* Ti4Nb4Ir [I4/mmm], (110) face, 13.6 Å film: r2SCAN surface energy 2.22 J/m²
* TiRu3Al2, (010) film, about 13 Å thick ({110} on the underlying cubic axes): HSE06 computed band gap 0.00 eV
* Pd6Cu2Ge [P-62m]: PBEsol formation energy -0.22 eV per atom
* PtAl4Ge [P4/mmm], (101) face, 10.3 Å film: r²SCAN+SOC density of states within about 0.2 eV of the Fermi level 0.151 states/eV per atom
* Co2Zn2Ga [P4/mbm]: PBEsol+DMFT largest lasting moment of a d shell in the paramagnet 0.131 μB, largest instantaneous moment of a d shell 1.342 μB, mass enhancement of the quasiparticles 1.400
* MnGa2O4 [C2/m], (110) face, 11.5 Å film: PBEsol (remark: not the ground state) work function 4.12 eV
* powellite (CaMoO4), Ni replacing Mo (NiMo), 1 in 4: PBEsol (remark: doubtful: it relaxed to a cell whose proportions differ from the given one's by over 8%) net spin moment of the cell 4 μB, largest spin moment on one atom 1.431 μB
* Sc2Ag3 [I4/mmm], (110) face, 9.8 Å film: OFR2 work function 3.91 eV
* WMoSTe3 [Cm], V substituting for W, 1 in 4: HISS (remark: doubtful) net spin moment of the cell 1 μB, largest spin moment on one atom 1.575 μB
* Mg6CoSn2 [P-62m], Au substituting for Mg (13-fold site), 1 in 18: r2SCAN lattice constant a 8.119 Å, lattice constant c 3.233 Å, mean distance from the doped site to its 13 nearest neighbours 3.124 Å, change in volume per atom -0.749 %
* Ni5In3Sn2 [Cmcm], (010) surface, 12.7 Å film: r²SCAN+rVV10 (remark: doubtful) density of states within about 0.2 eV of the Fermi level 0.500 states/eV per atom
* Ca2LaBiO6 [R-3]: SevenNet-l3i5 (machine-learned potential) formation energy -2.38 eV per atom
* Fe2Co3Pt2Ni [C2], B replacing Ni (BNi), 1 in 4: r2SCAN (remark: doubtful: it includes the strain energy of another functional's geometry) substitution energy 1.26 eV
* wurtz-stannite Cu2HgSiS4, Au replacing Si (AuSi), 1 in 4: r2SCAN lattice constant a 7.619 Å, lattice constant b 6.491 Å, lattice constant c 6.337 Å, mean distance from the doped site to its 4 nearest neighbours 2.411 Å, change in volume per atom 1.956 %
* Ca3CrN3 [Cmcm], neutral Cr vacancy (VCr), 28-atom cell, from the pure elements: r²SCAN+rVV10 (remark: doubtful: it includes the strain energy of another functional's geometry) formation energy 4.40 eV
* AgInSe2 [P3m1], (11-20) surface, 4.3 Å film: r2SCAN computed band gap 2.13 eV [expt.: bulk AgInSe2 (chalcopyrite, I-42d): band gap = 1.24 eV (300 K)]
* anti-ThCr2Si2-type La2BiO2, Ce replacing La (CeLa), 25% Ce: r2SCAN (remark: doubtful: the average over energy may be far from the value at the Fermi level itself, and can even change the other way) density of states within about 0.4 eV of the Fermi level 1.037 states/eV per atom
* Sr4PbO5 [I4], neutral Pb-on-Sr antisite, 30-atom cell, from the pure elements: HSE06 formation energy 3.83 eV
* ordered Hf0.5Zr0.5SnS4 [I-4m2], (100) face, 8.3 Å film: r²SCAN+D3(BJ)-ATM ionization potential 6.28 eV
* Ti3Pd5 [P4/mmm]: LDA density of states within about 0.4 eV of the Fermi level 0.752 states/eV per atom
* SrLa7 [Immm]: MS1 (remark: doubtful: it includes the strain energy of another functional's geometry) formation energy 0.05 eV per atom
* HfTiO4 [P21], neutral O vacancy (site 4 of 4), 24-atom cell, from the pure elements: r2SCAN formation energy 5.59 eV
* gamma′-TiCo3: r2SCAN (remark: doubtful) lattice constant a 3.588 Å [expt.: a = 3.614 Å (cubic)]
* SrCu3, (11-20) film, about 10 Å thick, with Ag for the outermost Cu: vdW-DF2 (remark: doubtful) density of states within about 0.2 eV of the Fermi level 0.415 states/eV per atom
* YTaN2O [Pmc21], (110) surface, 9.4 Å film: SevenNet-l3i5 (machine-learned potential) surface energy 1.21 J/m²
* In5GaSe4S2 [P3m1], P replacing S (PS) (site 2 of 2), 1 in 6: BEEF-vdW (remark: doubtful: it includes the strain energy of another functional's geometry) substitution energy 1.83 eV
* BiSbSe3 [Pmn21]: HSE06+D3(BJ) mean electron effective mass 0.32 electron masses
* Pb5CdSe3Te3 [P3m1]: HSE06 lattice constant a 4.427 Å, lattice constant c 21.69 Å
* Ti3Te [Pm-3m]: r2SCAN lattice constant a 4.128 Å, density 6.403 g/cm³, mean distance to the nearest neighbour 2.919 Å, shortest distance between two atoms 2.919 Å
* LuAlLa6O2 [Pmma]: MACE-MPA-0 (machine-learned potential) volume 26.5 Å³ per atom
* RhZn2Ga [P4/mmm], neutral Ga vacancy (VGa), 32-atom cell, from the pure elements: MACE-MPA-0 (machine-learned potential) formation energy 0.66 eV
* InGa2AlAs4 [Pmm2], Si substituting for Ga (site 1 of 2), 1 in 8: LDA computed widest gap near the Fermi level 0.204 eV, computed gap between filled and empty levels 0.000 eV